Simulation summary

We ran SCAN on Al6MoO12 (space group R-3) (+1.12% shear strain between [11-20] and [1-100]) (remark: doubtful) and found that its hole conductivity effective mass (directional harmonic mean) is 1.015 m0.

We ran DFT (PBEsol) on Ba₃Ti₂PbO₉ (space group Cmmm) and found that its hole conductivity effective mass (directional harmonic mean) is 1.272 m0.

When Li2CdSnS4 (space group Pmn21) (+3% biaxial strain in the (010) plane) is calculated with mBJ, the hole conductivity effective mass (directional harmonic mean) is 0.925 m0.

When ScZnInO4 (space group R3m) is calculated with DFT (PBE), the hole conductivity effective mass (directional harmonic mean) is 0.785 m0.

We ran DFT (PBEsol) on a sheet of PbSeO3 (-1.5% biaxial strain in its plane) and found that its hole conductivity effective mass (directional harmonic mean) is 2.338 m0, its E_strained − E_unstrained is 1.347 meV/atom and its average in-plane stress (tensile positive) is -0.381 N/m.

We ran PBEsol+D3 on MgB₂I₈ (space group P3̄m1) and found that its hole conductivity effective mass (directional harmonic mean) is 0.853 m0.

We ran DFT (PBE) on Mg2SnSiN4 (space group I-4) (-1.6% uniaxial strain along [001]) and found that its hole conductivity effective mass (directional harmonic mean) is 1.050 m0, its E_strained − E_unstrained is 0.842 meV/atom and its uniaxial stress (+ tensile, − compressive) is -1.311 GPa.

We ran DFT-LDA on HgZn₅Se₂Te₄ (space group P3m1) (remark: doubtful: the gap is so narrow that the bands may be inverted) and found that its hole conductivity effective mass (directional harmonic mean) is 0.130 m0.

When cubic RbZnF₃ (+2% biaxial strain parallel to (110)) is calculated with DFT (PBE) (remark: doubtful), the hole conductivity effective mass (directional harmonic mean) is 1.317 m0.

We ran GFN1-xTB (tight binding) on SnSi₄C₅ (space group R3m) (-0.75% biaxial strain parallel to (101̄0)) and found that its hole conductivity effective mass (directional harmonic mean) is 1.197 m0, its E_strained − E_unstrained is 1.782 meV/atom and its mean in-plane stress (negative in compression) is -3.312 GPa.

We ran PBE+D3(BJ) on AlBNAs (space group P6̄m2) (+1% biaxial (0001) strain at constant perpendicular cell length) and found that its hole conductivity effective mass (directional harmonic mean) is 1.035 m0, its E_strained − E_unstrained is 4.933 meV/atom and its mean in-plane stress (negative in compression) is 5.151 GPa.

We ran DFT (PBE) on PbCdSSe (space group R3m) and found that its hole conductivity effective mass (directional harmonic mean) is 0.552 m0.